| Crystal | Space group | Case | Theory | Remark | ΔE_f [eV] |
|---|---|---|---|---|---|
| Mg4IrRh3 | R-3m, No. 166 | neutral Ir vacancy defect (Vac_Ir), relative to the pure elements, supercell of 32 atoms | optB86b-vdW | doubtful: it includes the strain energy of another functional's geometry | 0.81 |
| Sc4InN3 | P63/mmc, No. 194 | neutral Sc on the In site (Sc_In), relative to the pure elements, supercell of 48 atoms | SevenNet-0 (machine-learned potential) | - | 0.39 |
| Ca3Pt4Si2 | C2/m, No. 12 | neutral Pt vacancy defect (Vac_Pt) (9-fold site), relative to the pure elements, supercell of 27 atoms | DFT-PBEsol | - | 1.71 |
| TiFe3Al2 | P4/mmm, No. 123 | neutral Al vacancy defect (Vac_Al), relative to the pure elements, supercell of 24 atoms | DFT-PBEsol | - | 3.74 |